Calculated properties

tetragonal intermetallic YCu$_{2}$Sn$_{2}$ [P4/nmm], -1% equibiaxial strain in (001) by rMS-RPBEl => density of states N(E) averaged over approximately E$_{F}$ ± 0.2 eV 0.328 states/eV per atom
Ti2MoGe6 [C222], -0.5% biaxial strain in the (001) plane by r2SCAN => density of states N(E) averaged over approximately E$_{F}$ ± 0.2 eV 0.311 states/eV per atom, E$_{strained}$ − E$_{unstrained}$ 0.750 meV atom⁻¹, average in-plane normal stress (+ tensile, − compressive) -1.623 GPa
hexagonal intermetallic Cu$_{7}$Ag [P$\bar{6}$m2] by PBEsol => density of states N(E) averaged over approximately E$_{F}$ ± 0.2 eV 0.346 states/eV per atom
cubic intermetallic Ru$_{2}$NiAl [Fm$\bar{3}$m], +1% equibiaxial strain in (001) by optPBE-vdW => density of states N(E) averaged over approximately E$_{F}$ ± 0.2 eV 1.205 states/eV per atom, mean Fermi speed 2.597 10⁵ m/s, E$_{strained}$ − E$_{unstrained}$ 1.598 meV atom⁻¹, average in-plane normal stress (+ tensile, − compressive) 2.022 GPa
BePbPSb [Cc] by LDA => density of states N(E) averaged over approximately E$_{F}$ ± 0.2 eV 0.114 states/eV per atom
MnFe [P6mm] by r2SCAN => density of states N(E) averaged over approximately E$_{F}$ ± 0.2 eV 0.585 states/eV per atom, spin polarization ratio near the Fermi energy -42.71 %, maximum local spin moment 3.740 Bohr magnetons
Mo$_{2}$GaC MAX phase [P6$_{3}$/mmc], [11$\bar{2}$0] axis strained uniaxially by -0.75% by r2SCAN+rVV10 => density of states N(E) averaged over approximately E$_{F}$ ± 0.2 eV 0.533 states/eV per atom
tetragonal potassium copper sulfide (KCu$_{4}$S$_{3}$) [P4/mmm] by WC => density of states N(E) averaged over approximately E$_{F}$ ± 0.2 eV 0.490 states/eV per atom
tetragonal intermetallic Ti$_{4}$WCu$_{3}$ [P4/mmm], -1.5% equibiaxial strain in (100) by r2SCAN => density of states N(E) averaged over approximately E$_{F}$ ± 0.2 eV 0.783 states/eV per atom, spin polarization ratio near the Fermi energy 2.46 %, maximum local spin moment 0.762 Bohr magnetons, E$_{strained}$ − E$_{unstrained}$ 4.092 meV atom⁻¹, average in-plane normal stress (+ tensile, − compressive) -2.502 GPa
tetragonal intermetallic Co$_{7}$Ir [P4/mmm] by HSE12 (remark: doubtful: the cell isn't fully relaxed) => density of states N(E) averaged over approximately E$_{F}$ ± 0.2 eV 0.240 states/eV per atom, spin polarization ratio near the Fermi energy -18.49 %, maximum local spin moment 2.360 Bohr magnetons
monoclinic intermetallic Nb$_{5}$Au [C2/m] by r2SCAN => density of states N(E) averaged over approximately E$_{F}$ ± 0.2 eV 0.897 states/eV per atom
tetragonal intermetallic Co$_{2}$Ag$_{2}$Cu [I4mm] by HSE03 => density of states N(E) averaged over approximately E$_{F}$ ± 0.2 eV 0.256 states/eV per atom, spin polarization ratio near the Fermi energy -16.20 %, maximum local spin moment 2.111 Bohr magnetons
rhombohedral copper selenide (Cu$_{3}$Se$_{2}$) [R32], pressurized to 8 GPa by LDA => density of states N(E) averaged over approximately E$_{F}$ ± 0.2 eV 0.793 states/eV per atom
tetragonal tungsten ruthenium cobalt silicide (WRu$_{3}$CoSi$_{5}$) [P4mm], +2.4% equibiaxial strain in (001) by HSE12s => density of states N(E) averaged over approximately E$_{F}$ ± 0.2 eV 0.399 states/eV per atom, E$_{strained}$ − E$_{unstrained}$ 22.25 meV atom⁻¹, average in-plane normal stress (+ tensile, − compressive) 11.30 GPa
tetragonal intermetallic PdCuSn$_{4}$ [P4/mmm] by r2SCAN+SOC => density of states N(E) averaged over approximately E$_{F}$ ± 0.2 eV 0.319 states/eV per atom
VRh [P4/mmm], at 12 GPa by WC => density of states N(E) averaged over approximately E$_{F}$ ± 0.2 eV 1.041 states/eV per atom, mean Fermi speed 4.576 10⁵ m/s
1T-NbS2 [P-3m1], +2% uniaxial strain along [11-20] by GFN1-xTB (tight binding) => density of states N(E) averaged over approximately E$_{F}$ ± 0.2 eV 1.143 states/eV per atom, mean Fermi speed 2.002 10⁵ m/s, E$_{strained}$ − E$_{unstrained}$ 2.123 meV atom⁻¹, uniaxial stress (tension positive) 1.841 GPa
hexagonal chromium iron nitride (Cr$_{2}$FeN) [P6$_{3}$/mmc] by PBEsol => density of states N(E) averaged over approximately E$_{F}$ ± 0.2 eV 0.975 states/eV per atom, G$_{VRH}$ 141.6 GPa, aggregate Young's modulus Y (VRH) 367.2 GPa, elastic constant C$_{11}$ 498.9 GPa, elastic constant C$_{12}$ 157.1 GPa, elastic constant C$_{13}$ 210.1 GPa
tetragonal intermetallic LaPd$_{2}$Al$_{2}$ [P4/nmm] by optPBE-vdW => density of states N(E) averaged over approximately E$_{F}$ ± 0.2 eV 0.727 states/eV per atom
LaCu2As2 [P-3m1] by PBEsol+U+SOC => density of states N(E) averaged over approximately E$_{F}$ ± 0.2 eV 0.553 states/eV per atom
cubic intermetallic NpFe$_{2}$ [Fd$\bar{3}$m] by PBEsol+SOC (remark: doubtful) => density of states N(E) averaged over approximately E$_{F}$ ± 0.2 eV 2.397 states/eV per atom, maximum local spin moment 0.005 Bohr magnetons [observed: ordered moment = 1.05 μB (Laves phase, polycrystal, for Fe, 5 K, neutron diffraction)]
tetragonal calcium scandium copper germanide (Ca$_{2}$ScCu$_{4}$Ge$_{3}$) [P$\bar{4}$m2] by PBEsol => density of states N(E) averaged over approximately E$_{F}$ ± 0.2 eV 0.414 states/eV per atom
Zr6Pb2O [P-3m1] by r2SCAN => density of states N(E) averaged over approximately E$_{F}$ ± 0.2 eV 0.716 states/eV per atom
orthorhombic Ir$_{3}$Ni$_{2}$GeSi$_{4}$ [Amm2] by BLYP => density of states N(E) averaged over approximately E$_{F}$ ± 0.2 eV 0.443 states/eV per atom
trigonal titanium cobalt iridium silicide (TiCo$_{2}$IrSi$_{5}$) [P3m1], (0001) in-plane biaxial strain of +1%, no out-of-plane cell relaxation by PBEsol => density of states N(E) averaged over approximately E$_{F}$ ± 0.2 eV 0.542 states/eV per atom, E$_{strained}$ − E$_{unstrained}$ 3.066 meV atom⁻¹, average in-plane normal stress (+ tensile, − compressive) 3.839 GPa
orthorhombic titanium triselenide [Cmcm], pressurized to 1 GPa by BEEF-vdW => density of states N(E) averaged over approximately E$_{F}$ ± 0.2 eV 0.142 states/eV per atom
Mn4GeTe5 [R-3m] by optB88-vdW (remark: not the ground state) => density of states N(E) averaged over approximately E$_{F}$ ± 0.2 eV 0.580 states/eV per atom, spin polarization ratio near the Fermi energy -20.64 %, maximum local spin moment 4.172 Bohr magnetons
trigonal intermetallic Ag$_{5}$Al$_{3}$ [P3m1] by HISS (remark: doubtful) => density of states N(E) averaged over approximately E$_{F}$ ± 0.2 eV 0.203 states/eV per atom
hexagonal intermetallic VZnGa [P6$_{3}$/mmc], pressurized to 6 GPa by OFR2 => density of states N(E) averaged over approximately E$_{F}$ ± 0.2 eV 0.582 states/eV per atom, spin polarization ratio near the Fermi energy 40.02 %, maximum local spin moment 1.066 Bohr magnetons
LiHfRh4Zn2 [P4/mmm] by r2SCAN => density of states N(E) averaged over approximately E$_{F}$ ± 0.2 eV 0.472 states/eV per atom
tetragonal dimanganese boride [I4/mcm], +3% equibiaxial strain in (001) by vdW-DF2 => density of states N(E) averaged over approximately E$_{F}$ ± 0.2 eV 0.984 states/eV per atom, E$_{strained}$ − E$_{unstrained}$ 23.73 meV atom⁻¹, average in-plane normal stress (+ tensile, − compressive) 13.72 GPa
rhombohedral intermetallic Nb$_{2}$RuCo$_{3}$ [R$\bar{3}$m] by rVV10 => density of states N(E) averaged over approximately E$_{F}$ ± 0.2 eV 1.513 states/eV per atom